* tetragonal BaPtAu₂Ga₄ (P4/mmm): PBEsol heat of formation -0.6 eV atom⁻¹
* trigonal Mn₂CoAs₃ (P-3m1): r2SCAN modulus of rigidity (G) 53 GPa, tensile modulus 134 GPa
* monoclinic LiTi₁₆Ta₅C₁₄O₉ (Cm): r2SCAN bulk modulus B 143 GPa
* monoclinic Li₁₀BaLa₄Al₄SiO₂₀ (Cm): HSE06 calculated energy band gap 6.4 eV
* CdI2 (P42/nmc): r2SCAN+D4 mass density 4.87 g cm⁻³; vs experimental value: CdI2 (α, hexagonal): density = 5.67 g/cm³ (303 K)
* tetragonal Ni₂Pd₅ (I4/mmm): r2SCAN mean atomic volume 14 Å3/atom
* triclinic Mg₃W₂O₁₀ (P-1): r2SCAN+U bulk modulus B 120 GPa
* trigonal LiTlO₂ (P-3m1), (0001) surface plane: r2SCAN+rVV10 surface energy σ 0.2 J/m²
* trigonal Co₇Ge₂ (P-3m1), (01-13) surface plane: r2SCAN surface energy σ 1.7 J/m²
* orthorhombic BeScAlO₄ (Pnma), ion: Cu, by: interstitial, directions: 1: r2SCAN (on a learned potential's structures, which DFT didn't relax again where its forces were small, with any size correction from that potential's own relaxations) diffusion barrier of interstitial copper along the most favourable path 1.06 eV
* MgCO3 (Cmcm): HSE06 calculated smallest direct band-gap energy E_g,dir 6.73 eV
* trigonal Ni₂Th₇O₁₂ (P-3m1): r2SCANh heat of formation -3.6 eV atom⁻¹
* orthorhombic Ca₂(SO₄)S (Pbcm): HSE06 calculated smallest direct band-gap energy E_g,dir 3.94 eV
* cubic Ni₂GaGe₃ (Pn-3m): r2SCAN bulk modulus B 123 GPa
* orthorhombic Tc₅CoGe₂ (Amm2): r2SCAN heat of formation 0.1 eV atom⁻¹
* CdCl2 (P-3m1): r2SCAN+rVV10 heat of formation -1.4 eV atom⁻¹; vs experimental value: CdCl2 (R-3m): formation enthalpy = -391.5 kJ/mol (298 K)
* Ta3NbSi2 (Cmmm): PBEsol mass density 12.08 g cm⁻³, decomposition energy ΔE_d (compound minus competing phases) 12 meV per atom, total DOS at the Fermi energy 0.54 per eV per atom
* zinc-blende BeTe: the study of doping limits (r2SCAN, against HSE06's band edges) n-type Fermi-level limit below E_C 0.63 eV, E_pin(p-type) − E_VBM -0.96 eV
* hexagonal Pd₃Pt₃Sn₂Si (P-62m): r2SCAN mean atomic volume 16 Å3/atom
* rhombohedral Nb₉Ga₄C₈ (R-3m): r2SCAN heat of formation -0.5 eV atom⁻¹
* monoclinic SnAs₂O₇ (P2₁/c): r2SCAN magnetic moment per atom 0.0 μB per atom
* Li4Ca4Si2S5 (P-3m1): r2SCAN mean atomic volume 20 Å3/atom
* rhombohedral K₆YZr₄Se₁₀ (R-3m): r2SCAN+rVV10 mean atomic volume 27 Å3/atom
* cubic CaY₇Bi₈ (Fm-3m): r2SCAN mean atomic volume 32 Å3/atom
* orthorhombic KCo₄Ga₆ (Cmmm): r2SCAN largest site-resolved magnetic moment 1.05 Bohr magnetons, magnetisation μ_0M 0.00 T, magnitude of the spin polarisation P at the Fermi energy 0.00 %, energy change from FM to the most stable non-FM ordering -47 meV per magnetic atom
* tetragonal ThV₂Si₂N (P4/mmm), (101) surface plane: r2SCAN vacuum work function 4.1 eV
* orthorhombic AcSnGe (Cmcm), (151) surface plane: r2SCAN surface energy σ 0.7 J/m²
* tetragonal K₂PtO₄ (I4/mmm): r2SCAN mean atomic volume 19 Å3/atom
* rhombohedral LiMgHf₂B₅ (R3m): r2SCAN heat of formation -0.7 eV atom⁻¹
* Fe3GaSe2 (P63/mmc): r2SCAN heat of formation -0.2 eV atom⁻¹
* triclinic PdIn₁₄Ge₆S₂₈ (P-1): r2SCANh mean atomic volume 23 Å3/atom
* hexagonal Sc₅Pt₉Si₇ (P-6): r2SCAN mass density 10.80 g cm⁻³, decomposition energy ΔE_d (compound minus competing phases) -24 meV per atom, atomisation energy per atom 6.12 eV atom⁻¹, total DOS at the Fermi energy 0.16 per eV per atom